Computed values

According to r2SCAN+rVV10, the reaction H2Se(g) → SeH* + H* (dissociative adsorption; SeH goes to the In atom and H to the As atom) at two bonded surface atoms (bare In and bare As) on clean InAs(110) surface (1.57 nm² surface cell) has a d_Se-In (new bond, final state) of 2.55 angstrom and a d_H-As (new bond, final state) of 1.51 angstrom.